{"compound": "Cd₄S₃Se", "space_group": "P3m1", "system": "under biaxial strain of -1.5% in the (0001) plane", "method": "Stillinger-Weber (force field)", "E(ε) − E(0) [meV/atom]": 4.810, "half-trace of the in-plane stress tensor (compression negative) [GPa]": -2.058}
{"compound": "BiSbSe₂Te", "space_group": "R3m", "system": "under biaxial strain of -1.5% in the (0001) plane", "method": "PET-OMat-S+D3(BJ) (machine-learned potential)", "E(ε) − E(0) [meV/atom]": 2.189, "half-trace of the in-plane stress tensor (compression negative) [GPa]": -0.828}
{"compound": "Zn₂Mg₅O₇", "space_group": "C2/m", "system": "under biaxial strain of -1.5% in the (100) plane", "method": "MACE-MPA-0+D3(BJ) (machine-learned potential)", "E(ε) − E(0) [meV/atom]": 4.816, "half-trace of the in-plane stress tensor (compression negative) [GPa]": -5.526}
{"compound": "Zn₂AsBr", "space_group": "R3m", "system": "+2.25% [0001]/[11̄00] shear strain", "method": "r2SCAN", "E(ε) − E(0) [meV/atom]": 0.215, "shearing stress (τ) [GPa]": 0.116}
{"compound": "PtSeS", "space_group": "P3m1", "system": "under biaxial strain of +1.5% in the (0001) plane", "method": "r²SCAN+D3(BJ)", "E(ε) − E(0) [meV/atom]": 5.293, "half-trace of the in-plane stress tensor (compression negative) [GPa]": 2.830, "electronic DOS in a window of about ±0.2 eV centered on the Fermi energy [states/eV per atom]": 0.066}
{"compound": "TaMo5", "space_group": "Cmmm", "system": "+1% biaxial strain in the (001) plane", "method": "PBE", "E(ε) − E(0) [meV/atom]": 4.667, "half-trace of the in-plane stress tensor (compression negative) [GPa]": 4.754}
{"compound": "α-titanium", "space_group": "P6₃/mmc", "system": "under biaxial strain of -1.6% in the (101̄0) plane", "method": "GFN1-xTB (tight binding)", "E(ε) − E(0) [meV/atom]": 6.304, "half-trace of the in-plane stress tensor (compression negative) [GPa]": -4.011}
{"compound": "lithium iodate (LiIO₃)", "space_group": "P6₃", "system": "under biaxial strain of -2% in the (0001) plane", "method": "PW91", "E(ε) − E(0) [meV/atom]": 4.068, "half-trace of the in-plane stress tensor (compression negative) [GPa]": -2.625}